DFT results

(100)-oriented Sn₂AgRh₂ surface (space group P4/mbm), 11.3 Å thick film | HSE | workfunction: 4.38 eV
(010)-oriented Si₄C₃Ge surface (space group Pmn2₁), 11.5 Å thick film | r²SCAN+D3(BJ) | workfunction: 4.54 eV
(100)-oriented Ru₅VTa₂ surface (space group Pbam), 13.3 Å thick film | GGA-PBEsol | workfunction: 4.17 eV
AuSnBi2 (space group Pmmn), (100) surface, 7.8 Å film | mBEEF | workfunction: 4.45 eV
(100)-oriented ordered Sb₂Se₀.₅Te₂.₅ surface (space group Imm2), 8.7 Å thick film | SCAN+rVV10 | workfunction: 4.29 eV
(110)-oriented W₅Ta₃ surface (space group P4/mmm), 6.8 Å thick film | GGA-PBEsol | workfunction: 4.85 eV
(001)-oriented InAu₃Pd surface (space group Cmcm), 7.9 Å thick film | r²SCAN | workfunction: 4.78 eV
ZrWO4 (space group I41/amd), (110) surface, 5.2 Å film | GGA-PBEsol | workfunction: 3.39 eV
(110)-oriented Ag₃Pd₅ surface (space group Fmmm), 6.8 Å thick film | HSE | workfunction: 4.93 eV
FeMnYGe₂, (100)-cut slab, thickness of about 8 Å, with substitution of the outermost Mn by Re | r²SCAN (remark: doubtful) | workfunction: 4.27 eV
(100)-oriented NiSbAs surface (space group Pmn2₁), 9.3 Å thick film | LDA | workfunction: 4.81 eV
(112̄0)-oriented NiCo₃Ir surface (space group R3m), 5.1 Å thick film | r²SCAN | workfunction: 4.49 eV
(010)-oriented Au₆PdMg₂ surface (space group C2/m), 5.9 Å thick film | r²SCAN | workfunction: 4.57 eV
SrPd2Sb2 (space group P4/nmm), (100) surface, 11.6 Å film | optB88-vdW | workfunction: 4.05 eV
BiIn, (010)-cut slab, slab thickness of about 8 Å, indexed in the ordered cell, In atoms nearest the surface replaced with Al | HSE | workfunction: 4.14 eV
FeAl (space group Imma), (001) surface, 12.2 Å film | r²SCAN | workfunction: 4.44 eV
Fe₂NiSe₄, (001)-cut slab, thickness of about 10 Å, with substitution of the outermost Se by S | r²SCAN (remark: doubtful) | workfunction: 5.31 eV
(100)-oriented CuUBa₂O₆ surface (space group I4/m), 8.5 Å thick film | HSE (remark: doubtful) | workfunction: 4.91 eV
Zr2Ge, (101) film, about 10 Å thick, with Fe for the outermost Ge | GGA-PBEsol | workfunction: 3.74 eV
(001)-oriented AgCo₄Se₈ surface (space group F4̄3m), 10.0 Å thick film | r²SCAN+rVV10 | workfunction: 5.51 eV
LaAg2SnGe (space group I4mm), (100) surface, 6.6 Å film | r²SCAN | workfunction: 3.78 eV
VSe2, As substituting for Se in a sheet, 1 in 24 | GGA-PBEsol | workfunction: 5.54 eV
(110)-oriented Hf₄CN surface (space group I4₁md), 8.0 Å thick film | HSE | workfunction: 3.34 eV
(001)-oriented AgBa₂O₄ surface (space group I4/mmm), 6.4 Å thick film | GGA-PBEsol | workfunction: 3.61 eV